Hf8CoRhZn2 in I4/mmm by DFT-r2SCAN → density of states within about 0.4 eV of the Fermi level 0.584 states/eV per atom, spin polarisation near the Fermi level -6.16 %, highest zone-centre vibration of the computed cell 174.8 cm⁻¹, largest spin moment on one atom 1.456 μB, energy of mixing from Hf4RhZn and Hf4CoZn in the P4/mmm structure -19.50 meV/atom
Fe₃RuPt₈ in #12 by DFT-PBEsol (remark: not the ground state) → density of states within about 0.4 eV of the Fermi level 0.924 states/eV per atom, spin polarisation near the Fermi level -0.76 %, shear modulus (Hill average) 111.5 GPa, Young's modulus (Hill average) 292.6 GPa, highest zone-centre vibration of the computed cell 256.4 cm⁻¹, largest spin moment on one atom 2.996 μB
ReMo₂S₄SeTe in #8 by DFT (LDA) → density of states within about 0.4 eV of the Fermi level 0.558 states/eV per atom
hexagonal molybdenum phosphide by LAK → density of states within about 0.4 eV of the Fermi level 0.379 states/eV per atom
TaMoIr₁₀ in #12 by r2SCAN-L → density of states within about 0.4 eV of the Fermi level 0.696 states/eV per atom
Ru4NiRh3P4 in P-43m by DFT (LDA) (remark: doubtful) → density of states within about 0.4 eV of the Fermi level 0.756 states/eV per atom
Rh₂Al₃ in #139 by DFT-HSE06 → density of states within about 0.4 eV of the Fermi level 0.390 states/eV per atom, highest zone-centre vibration of the computed cell 389.2 cm⁻¹
LaAgPt₂Zn₂ in #66 by r2SCAN+SOC (remark: doubtful) → density of states within about 0.4 eV of the Fermi level 0.422 states/eV per atom
Ni₁₀SiGe in #2 by DFT-PBEsol → density of states within about 0.4 eV of the Fermi level 1.325 states/eV per atom, spin polarisation near the Fermi level -10.03 %, shear modulus (Hill average) 80.18 GPa, Young's modulus (Hill average) 215.5 GPa, highest zone-centre vibration of the computed cell 317.2 cm⁻¹, largest spin moment on one atom 0.141 μB
tungsten phosphide in #187 by TPSS → density of states within about 0.4 eV of the Fermi level 0.397 states/eV per atom
Au₄Ca₄Bi₃Sb in #215 by DFT-r2SCAN → density of states within about 0.4 eV of the Fermi level 0.101 states/eV per atom, highest zone-centre vibration of the computed cell 192.2 cm⁻¹, energy of mixing from AuCaBi and AuCaSb in the F-43m structure 1.461 meV/atom
MnAsSe4 in P-1 by vdW-DF-cx → density of states within about 0.4 eV of the Fermi level 0.398 states/eV per atom, spin polarisation near the Fermi level 1.69 %, largest spin moment on one atom 2.696 μB